## SnGe2Si3P6, sheet
PET-MAD-S 1.6+D3(BJ) (machine-learned potential) results
E<sub>mix</sub> (reference: GeSiP<sub>2</sub> and SnSiP<sub>2</sub> sheets of the same type): 6.507 meV atom⁻¹

## Sn<sub>2</sub>GeSi<sub>3</sub>P<sub>6</sub>, two-dimensional crystal
PBE+D3(BJ) results
remark: doubtful: it includes the strain energy of another functional's geometry
E<sub>mix</sub> (reference: GeSiP<sub>2</sub> and SnSiP<sub>2</sub> sheets of the same type): 6.313 meV atom⁻¹